Formula & Space group & System & Theory & Remark & Result \\
\hline
rhombohedral Tm$_3$PmNd$_4$Se$_8$ & R$\bar{3}$m & neutral Se vacancy defect (Vac$_{\mathrm{Se}}$), Wyckoff position 18h (0.16, 0.84, 0.09), in the Se-rich limit & r2SCAN+rVV10 & - & formation enthalpy 4.4 eV \\
orthorhombic IrLaGe$_2$ (001) & Cmcm & terminated by IrLaGe2 over IrLaGe2 & r²SCAN & - & work function φ 3.9 eV \\
triclinic WSb$_2$O$_6$ & P$\bar{1}$ & W self-interstitial (W$_{\mathrm{i}}$) & HSE & - & (+6/+4) CTL above the VBM 1.98 eV; (+6/+4) CTL below the CBM 0.47 eV \\
zinc-blende Si$_{0.5}$Ge$_{0.5}$ & - & complex of B substituting for Ge and a Si vacancy defect (B$_{\mathrm{Ge}}$–Vac$_{\mathrm{Si}}$), atomically ordered alloy & HSE & at or just beyond a band edge in HSE06 & (-2/-3) CTL above the VBM 1.10 eV; (-2/-3) CTL below the CBM 0.00 eV \\